[r2SCAN+rVV10 + harmonic transition-state theory on rescaled r2SCAN geometries and vibrations] IrAl (space group No. 221), Ar hopping between interstitial positions, exposed to argon at 1 bar, assuming the solute remains dilute and no compound precipitates (remark: not checked against measurements; the real crystal is probably full of vacancies, unlike this ideal one; the small cell strains the interstitial, raising its energy; the small cell strains the saddle, raising its energy): base-10 logarithm of the permeability in atoms per meter per second at 100 °C = -193.5, base-10 logarithm of the permeability in atoms per meter per second at 400 °C = -100.4, base-10 logarithm of the permeability in atoms per meter per second at 800 °C = -57.2
[r2SCAN+rVV10 + harmonic transition-state theory on rescaled r2SCAN geometries and vibrations] Ta4N5 (space group I4/m), F migration by the interstitial mechanism, on the way F takes a site of N and pushes that atom out, in the fastest direction, along [001], under 1 bar of F2, as if the solution stayed dilute and no compound formed (remark: not checked against measurements; one hop wasn't confirmed by a DFT saddle, so a barrier may be higher): base-10 logarithm of the permeability in atoms per meter per second at 100 °C = -22.3, base-10 logarithm of the permeability in atoms per meter per second at 400 °C = -4.2, base-10 logarithm of the permeability in atoms per meter per second at 800 °C = 4.3
[r2SCAN+rVV10 + harmonic transition-state theory on rescaled r2SCAN geometries and vibrations] hafnium diboride (HfB2) (space group No. 191), C hopping between interstitial positions, fastest diffusion direction, in the (001) plane, p(CH4) = p(H2) = 1 bar, assuming a dilute solution and no compound formation (remark: not checked against measurements): base-10 logarithm of the permeability in atoms per meter per second at 100 °C = -73.7, base-10 logarithm of the permeability in atoms per meter per second at 400 °C = -28.5, base-10 logarithm of the permeability in atoms per meter per second at 800 °C = -7.3
[r2SCAN + harmonic transition-state theory on rescaled RPBE geometries and vibrations] Co (space group P63/mmc), F migration by the interstitial mechanism, ferromagnetic, under 1 bar each of HF and H2, as if the solution stayed dilute and no compound formed (remark: not checked against measurements; this functional tends to overestimate metals' moments): base-10 logarithm of the permeability in atoms per meter per second at 100 °C = -38.1, base-10 logarithm of the permeability in atoms per meter per second at 400 °C = -13.2, base-10 logarithm of the permeability in atoms per meter per second at 800 °C = -1.5
[r2SCAN + harmonic transition-state theory] V2AlC (space group P63/mmc), Cl migration by the interstitial mechanism, in the fastest direction, within the (001) plane, under 1 bar of Cl2, as if the solution stayed dilute and no compound formed (remark: not checked against measurements; one saddle of the network is mostly a move of host atoms, with an assumed prefactor): base-10 logarithm of the permeability in atoms per meter per second at 100 °C = -52.3, base-10 logarithm of the permeability in atoms per meter per second at 400 °C = -21.3, base-10 logarithm of the permeability in atoms per meter per second at 800 °C = -6.8
[r2SCAN+rVV10 + harmonic transition-state theory on rescaled r2SCAN geometries and vibrations] trinickel aluminide (Ni3Al) (space group No. 221), Br hopping between interstitial positions, Br displaces a lattice Ni atom and takes its site en route, HBr and H2 partial pressures of 1 bar each, dilute-solution approximation, compound formation neglected (remark: not checked against measurements; run without spin, though r2SCAN would give the crystal moments; the small cell strains the interstitial, raising its energy; the small cell strains the saddle, raising its energy): base-10 logarithm of the permeability in atoms per meter per second at 100 °C = -78.3, base-10 logarithm of the permeability in atoms per meter per second at 400 °C = -35.9, base-10 logarithm of the permeability in atoms per meter per second at 800 °C = -16.2
[PBEsol + harmonic transition-state theory on rescaled r2SCAN geometries and vibrations] titanium trialuminide (TiAl3) (space group No. 139), S hopping between interstitial positions, fastest diffusion direction, in the (001) plane, p(H2S) = p(H2) = 1 bar, assuming a dilute solution and no compound formation (remark: not checked against measurements; one saddle of the network is mostly a move of host atoms, with an assumed prefactor): base-10 logarithm of the permeability in atoms per meter per second at 100 °C = -14.7, base-10 logarithm of the permeability in atoms per meter per second at 400 °C = 0.4, base-10 logarithm of the permeability in atoms per meter per second at 800 °C = 7.6
[PBEsol + harmonic transition-state theory on rescaled r2SCAN geometries and vibrations] hafnium mononitride (HfN) (space group No. 225), He hopping between interstitial positions, exposed to helium at 1 bar, assuming the solute remains dilute and no compound precipitates (remark: not checked against measurements): base-10 logarithm of the permeability in atoms per meter per second at 100 °C = -57.7, base-10 logarithm of the permeability in atoms per meter per second at 400 °C = -24.8, base-10 logarithm of the permeability in atoms per meter per second at 800 °C = -9.6
[PBEsol + harmonic transition-state theory on rescaled r2SCAN geometries and vibrations] Ti2AlC (space group P63/mmc), He migration by the interstitial mechanism, in the fastest direction, within the (001) plane, under 1 bar of He, as if the solution stayed dilute and no compound formed (remark: not checked against measurements): base-10 logarithm of the permeability in atoms per meter per second at 100 °C = -21.1, base-10 logarithm of the permeability in atoms per meter per second at 400 °C = -4.5, base-10 logarithm of the permeability in atoms per meter per second at 800 °C = 3.2
[PBEsol + harmonic transition-state theory on rescaled r2SCAN geometries and vibrations] Au (space group Fm-3m), B migration by the interstitial mechanism, under 1 bar each of B2H6 and H2, as if the solution stayed dilute and no compound formed (remark: the same calculation in r2SCAN missed its lab check on diffusivities): base-10 logarithm of the permeability in atoms per meter per second at 100 °C = -1.5, base-10 logarithm of the permeability in atoms per meter per second at 400 °C = 11.6